DFT results

| formula | symmetry | case | functional | remark | result |
|---|---|---|---|---|---|
| GdH3 | P-3c1 | neutral H vacancy (12-fold site), 24-atom cell | r²SCAN | doubtful | spin polarization around the Fermi energy 62.65 % |
| Mo3Re2S10 | Cm | - | rVV10 | - | DOS near EF (about ±0.4 eV) 0.435 states/eV per atom |
| BeCd4S5 | I-4 | substitutional phosphorus impurity at the sulfur site (next to 4 Cd), 1 of 15 replaced | mBJ | - | net μ_spin per cell 1 μ_B; largest atomic spin magnetic moment 0.301 μ_B |
| (100) Cd5Se3Te2 surface | I-4m2 | 4.4 Å slab | LDA | - | EA 3.91 eV |
| Zr2PdSb3 | P-4m2 | - | LAK | - | DOS near EF (about ±0.4 eV) 0.457 states/eV per atom |
| (100) HfWS4 surface | P2_1 | 16.9 Å slab | r²SCAN | doubtful: it includes the strain energy of another functional's geometry | E_surf 0.60 J m⁻² |
| Ga3AlSe4 | P3m1 | - | HSE06+D3 | - | unit cell dimension a 3.755 Å; lattice parameter c 32.95 Å |
| Si4Sn3Ge | P-43m | neutral silicon-on-germanium antisite defect, 32-atom simulation cell, with respect to the elemental phases | LDA | doubtful: it includes the strain energy of another functional's geometry | energy of formation 0.07 eV |
| (110) Pd2Au8Ag surface | C2/m | 7.8 Å slab | rev-vdW-DF2 | - | DOS near EF (about ±0.2 eV) 0.309 states/eV per atom |
| (010) In2GaP2As surface | Cm | 6.1 Å slab | r2SCAN+D3(BJ)-ATM | - | valence band maximum below the vacuum level 5.32 eV |
| (101) La3Cu2 surface | I4/mmm | 3.6 Å slab | MACE-MPA-0 (machine-learned potential) | - | E_surf 0.81 J m⁻² |
| TiMo3Se8 | P-6m2 | substitutional iodine impurity at the selenium site (site 2 of 4), 1 of 24 replaced | LDA | - | DOS near EF (about ±0.4 eV) 0.319 states/eV per atom |
| Sr4SnO6 | R-3c | substitutional germanium impurity at the tin site, 1 of 4 replaced | LDA | doubtful: it includes the strain energy of another functional's geometry | ΔE_sub -0.35 eV |
| ilmenite-type ZnSnO3 | R-3 | Fe substituting for Zn, 1 in 8 | GGA-PBEsol | doubtful: the moment doesn't fit the electron count, so bands are partly filled on this k-mesh | net μ_spin per cell 4.373 μ_B; largest atomic spin magnetic moment 3.618 μ_B |
| 2H-YCuO2 | - | substitutional arsenic impurity at the oxygen site, 1 of 16 replaced | vdW-DF2 | doubtful: it includes the strain energy of another functional's geometry | ΔE_sub 6.51 eV |
| Ti2IrO5 | C2/m | - | PBEsol+DMFT | - | largest lasting magnetic moment of any d shell in the paramagnetic regime 0.651 μ_B; maximum instantaneous local moment of a d shell 1.362 μ_B |
| LaCu2Sb2 | Cmme | substitutional cadmium impurity at the antimony site (4-fold site), 1 of 12 replaced | r2SCAN-L | doubtful: it includes the strain energy of another functional's geometry | ΔE_sub -0.02 eV |
| Nb5Ru3 | P4/mmm | neutral ruthenium vacancy defect (site 1 of 2), Ru-rich case, periodic cell with 32 atoms | r²SCAN | - | energy of formation 2.46 eV |
| chalcostibite CuSbS2 | Pnma | W substituting for Cu, 1 in 8 | r2SCANh | - | net μ_spin per cell 1 μ_B; largest atomic spin magnetic moment 0.592 μ_B |
| LaTe2S | - | neutral Te vacancy in a sheet, 32-atom cell, from the pure elements | HSE | doubtful: it includes the strain energy of another functional's geometry | energy of formation 0.59 eV |
| Y4P3Se | I4/mmm | substitutional hafnium impurity at the yttrium site (next to 5 P and 1 Se), 1 of 16 replaced | rev-vdW-DF2 | - | DOS near EF (about ±0.4 eV) 0.249 states/eV per atom |
| AgSbS2 | P4mm | (100) surface, 5.5 Å film | GGA-PBEsol | - | valence band maximum below the vacuum level 5.12 eV |
| Zn6Te5S | P31m | - | LDA | - | CBM effective mass 0.09 m_0 |
| (110) ScHfZn2 surface | Fm-3m | 9.3 Å slab | HISS | - | DOS near EF (about ±0.2 eV) 0.577 states/eV per atom |